First-principles data

pristine surface of amorphous InGaZnO4, surface Zn atom (bonded to 3 O, and to Cl of the adsorbate; 1.7 Å below the adsorbate-free surface's top heavy atom) beside intact adsorbed ZrCl4, coverage 0.86 per nm²
functional: r2SCAN+rVV10
remark: one small patch, and a learned potential made the glass
smallest bonded Zn–O distance: 1.92 Å
longest Zn–O bond length: 2.00 Å
r(Zn_surf–Cl_ads): 2.30 Å

bare Ru(0001) slab, reaction MoCl5 → MoCl4* + Cl* at a full inhibitor layer of butylphosphonic acid (bound by BuPO3H2 → PC4H10O3* + ½ H2; 5.7 per nm²), less one molecule per cell,, 1.57 nm² cell, gas at 10 Pa
functional: transition-state theory on optB88-vdW//r2SCAN+rVV10
remark: not checked against measurements; each molecule is taken to wait as the bound ion; from a constrained structure, not a true saddle; includes a rearrangement of the surface; other bonds change too; the adsorbed precursor is ionized, so this holds only at about one per cell; the inhibitors move aside, over an unknown barrier; the reference layer relaxed to a lower form; the top may be a constrained point on the way into the layer; with estimated vibrations
log k (base 10, k in s⁻¹) for the surface reaction from the adsorbed state at 400 °C: -6.1

In-Ga-O in the amorphous phase (In:Ga at. ratio 3:1), O atom (of a hydroxyl; neighbours In at 2.18 Å (which has 5 O), In at 2.25 Å (5 O), In at 2.29 Å (6 O); H at 1.007 Å; 1.01 Å from the defect) at interstitial H (charge +1; as a hydroxyl; nearest metals In at 2.5 Å, In at 2.7 Å, In at 2.7 Å, Ga at 2.8 Å and Ga at 2.9 Å), 1 eV broadening, energy scale calibrated to ZnO's measured peak
functional: r2SCAN with half a core hole
remark: not checked against measurements; a learned potential made the glass; includes a lasting rearrangement of the glass
O K-edge XANES peak height (absolute cross section, peak 1 of 3): 1.03 Mb
σ_abs at O K-edge peak 2 of 3: 1.37 Mb
O K-edge XANES peak cross-section (peak 3 of 3): 0.46 Mb

W (wolfram) (Im-3m), P replacing W at the peak of the γ-surface path for a 1/2[1-11] displacement on (110)
functional: RPBE on r2SCAN geometries
remark: not checked against measurements
ΔE_seg (site adjacent to the fault plane, nearest position, negative = segregation favored): -1.139 eV

the gas-phase dissociation GaMe(dmae) → GaMe + dmae, dmae: 2-dimethylaminoethoxo
functional: PBE0-D3(BJ)//ωB97X-D3(BJ)
remark: not checked against measurements
bond dissociation energy at 0 K: 2.70 eV

Cu(111) (clean surface), adsorbed product of the step HfCl4 → HfCl3* + Cl*, coverage 1.14 per nm²
functional: r2SCAN on r2SCAN+rVV10 geometries
remark: the product may have lower forms
surface work function in the presence of the adsorbate: 5.09 eV

aqueous cleavage of the Si-O bond of Si(OH)2-O in the ring Si(OH)2O(SiH2O) (a cluster model of strained SiO2) by water, 3 further explicit waters, in pure water, associative path
functional: ωB97M-V/SMD//B3LYP-D4
remark: this method missed its lab check
electronic energy of the exit-channel complex relative to the separated-reactant asymptote: -141.4 kJ/mol

3C-SiC (F-43m), Ga on C's site, charge -1, no free-carrier scattering, 1e20 defects/cm³
functional: HSE06 (partly with r2SCAN force constants) + T-matrix and Boltzmann transport
remark: the same calculation in r2SCAN missed its lab check on dopants that give free carriers; the defect's scattering is probably a little low
average rate of phonon scattering by defects at 2 THz: 0.54 ns⁻¹
average rate of phonon scattering by defects at 3 THz: 4.7 ns⁻¹
average rate of phonon scattering by defects at 4 THz: 52 ns⁻¹
average rate of phonon scattering by defects at 6 THz: 150 ns⁻¹
average rate of phonon scattering by defects at 8 THz: 140 ns⁻¹
average rate of phonon scattering by defects at 12 THz: 120 ns⁻¹

polar Pca2₁ phase of HfO2 with 6.25 cat.% Gd and compensating vacancies on 1.56% of O sites, (001) film at -1% biaxial strain, one quasi-random Hf30Gd2O63 cell, single domain, axis 1 the long one and 3 along the polarization as counted from fluorite
functional: r2SCAN+rVV10
remark: not checked against measurements
elastic tensor component C44: 94 GPa
elastic tensor component C55: 92 GPa
elastic tensor component C66: 133 GPa

free pair of neutral phosphorus and tungsten atoms, lowest electronic state found, spin-unrestricted
functional: scalar-relativistic r2SCAN
remark: spin-contaminated, so the true ground state's may differ
2M_S at R = 1.3 Å: 1

Σ43 (335)[1-10] symmetric tilt grain boundary in CsCl-type IrAl
functional: r²SCAN
remark: not checked against measurements
specific grain boundary energy: 1.488 J m⁻²
area-normalised excess volume: 0.36 Å

amorphous In-Ga-Zn oxide (In:Ga:Zn = 1:2:1), O atom (bonded to 3 In; to 4 In without the defect; 3.20 Å from the defect) at an O vacancy holding one H (charge +1; as H on metal; the missing O was bonded to 3 In and 1 Ga; nearest metals In at 1.9 Å, In at 2.5 Å, In at 2.6 Å, Ga at 2.7 Å and Zn at 3.0 Å)
functional: r²SCAN
remark: not checked against measurements; a learned potential made the glass; includes a lasting rearrangement of the glass; without the cell's charged background, about 0.2 eV higher per unit of positive charge; with the core hole its sign may differ
O 1s binding energy shift in the initial-state approximation, relative to the O mean in the pristine film: -0.03 eV
initial-state ΔBE(O 1s) vs. the same atom without the defect: 0.07 eV